{"formula": "V3O5F", "sg": "C2/m, No. 12", "xc": "r²SCAN+U", "μ0M [T]": 0.51, "P(EF) [%]": 100}
{"formula": "K2PbNpCl8", "sg": "P2/m, No. 10", "xc": "r²SCAN+rVV10", "μ0M [T]": 0.10}
{"formula": "VFe5Ni6", "sg": "C2/m, No. 12", "xc": "r2SCAN", "μ0M [T]": 1.36, "P(EF) [%]": -28}
{"formula": "Li4CrU3S8", "sg": "C2/m, No. 12", "xc": "r2SCAN", "μ0M [T]": 0.43, "P(EF) [%]": 100}
{"formula": "Zr4Fe5Al", "sg": "P4/mmm", "xc": "r2SCAN", "μ0M [T]": 0.19, "P(EF) [%]": -16}
{"formula": "CsCuRu2O8", "sg": "R-3", "xc": "r²SCAN+U", "μ0M [T]": 0.11, "P(EF) [%]": 100}
{"formula": "La3Rh", "sg": "Cmcm, No. 63", "xc": "r2SCAN", "μ0M [T]": 0.021, "P(EF) [%]": 2}
{"formula": "Cs2NaVCl6", "sg": "Fm-3m, No. 225", "xc": "r²SCAN+U+rVV10", "μ0M [T]": 0.086}
{"formula": "La2Ni15Cu2", "sg": "R-3m, No. 166", "xc": "r2SCAN", "μ0M [T]": 0.33, "P(EF) [%]": -69}
{"formula": "RhPd6Pt12", "sg": "R-3, No. 148", "xc": "r2SCAN", "μ0M [T]": 0.31, "P(EF) [%]": -18}
{"formula": "Ni6Zn2B", "sg": "Fm-3m, No. 225", "xc": "r2SCAN", "μ0M [T]": 0.059, "P(EF) [%]": -62}
{"formula": "RbPuNbO6", "sg": "C2", "xc": "r2SCAN", "μ0M [T]": 0.14}
{"formula": "Hf3V8Al", "sg": "R3m, No. 160", "xc": "r2SCAN", "μ0M [T]": 0.051, "P(EF) [%]": -7}
{"formula": "K2Ta3WO12", "sg": "R-3m, No. 166", "xc": "r2SCAN", "μ0M [T]": 0.041, "P(EF) [%]": -98}
{"formula": "Ba3V2O3S4", "sg": "P63, No. 173", "xc": "r2SCAN", "μ0M [T]": 0.087}
{"formula": "RaAgAmSe3", "sg": "Cmcm", "xc": "r²SCAN+rVV10", "μ0M [T]": 0.41, "P(EF) [%]": 100}
{"formula": "Hf6InBi", "sg": "Pm-3, No. 200", "xc": "r2SCAN", "μ0M [T]": 0.061, "P(EF) [%]": 0.0}
{"formula": "MoPt9Zn2", "sg": "P4/mmm, No. 123", "xc": "r2SCAN", "μ0M [T]": 0.025, "P(EF) [%]": 6}
{"formula": "TlMnMoF6", "sg": "P-31c", "xc": "r²SCAN+U", "μ0M [T]": 0.57}
{"formula": "Zr2Ni15Zn2", "sg": "R-3m, No. 166", "xc": "r2SCAN", "μ0M [T]": 0.25, "P(EF) [%]": -44}
{"formula": "MnPtAsO6", "sg": "C2/c, No. 15", "xc": "r²SCAN+U", "μ0M [T]": 0.50, "P(EF) [%]": 95}
{"formula": "Lu2CuB4O10", "sg": "P21/c, No. 14", "xc": "r2SCAN", "μ0M [T]": 0.078}
{"formula": "Gd2AuAl6Si4", "sg": "R-3m", "xc": "r2SCAN", "μ0M [T]": 0.65, "P(EF) [%]": 11}
{"formula": "CsPbCo2Cl8", "sg": "R-3, No. 148", "xc": "r²SCAN+U+rVV10", "μ0M [T]": 0.24, "P(EF) [%]": 26}
{"formula": "La3PtIn", "sg": "P21/m, No. 11", "xc": "r2SCAN", "μ0M [T]": 0.020, "P(EF) [%]": 0.0}
{"formula": "Ca6NpO8", "sg": "Fm-3m, No. 225", "xc": "r²SCAN+U", "μ0M [T]": 0.15}
{"formula": "Sc2CoPd", "sg": "P4/mmm, No. 123", "xc": "r2SCAN", "μ0M [T]": 0.13, "P(EF) [%]": 36}
{"formula": "V2CrFe", "sg": "Fm-3m, No. 225", "xc": "r2SCAN", "μ0M [T]": 0.13, "P(EF) [%]": 14}
{"formula": "Ca3Ac2Sb3O14", "sg": "C2/m, No. 12", "xc": "r2SCAN", "μ0M [T]": 0.038, "P(EF) [%]": -96}
{"formula": "K3NpTi2O8", "sg": "P-3m1, No. 164", "xc": "r²SCAN+U", "μ0M [T]": 0.10}
{"formula": "EuOsRhSi2", "sg": "I-4m2, No. 119", "xc": "r2SCAN", "μ0M [T]": 0.92, "P(EF) [%]": 40}
{"formula": "MgZr4Co5", "sg": "P4/mmm, No. 123", "xc": "r2SCAN", "μ0M [T]": 0.20, "P(EF) [%]": 53}